Calculated properties

crystal  symmetry  system  functional  remark  formation energy [eV/atom]
SnHgS2  R3m, #160  -  LDA  -  -0.3
WMoSi4  P4/mmm, #123  -  GGA-PBEsol  -  -0.5
PtNi3GeSi3  Pm  -  GGA-PBEsol  -  -0.6
Ni3Pt5GeSi7  Pm, #6  -  GGA-PBEsol  doubtful: it includes the strain energy of another functional's geometry  -0.6
alpha-SnSe  Pnma, #62  two-dimensional (2D) nanosheet, 1L  LDA  doubtful: it includes the strain energy of another functional's geometry  -0.3
Al2Ga2CO4  Cc  -  GGA-PBEsol  -  -1.9
Ta6SnSb  Pm-3, #200  -  SevenNet-l3i5 (machine-learned potential)  -  -0.1
Ge4S2SeTe  Cm, #8  -  PET-OMat-S (machine-learned potential)  doubtful: it relaxed to a cell whose proportions differ from the given one's by over 8%  -0.2
InBNP  R3m, #160  -  GGA-PBE  -  -0.1
AlGaZnO4  Imma, #74  -  GGA-PBEsol  -  -2.3
TiNbGe2  Cmmm, #65  -  PET-OMAD-S (machine-learned potential)  -  -0.4
B2 TiZn  Pm-3m, #221  -  LDA  doubtful: it includes the strain energy of another functional's geometry  -0.2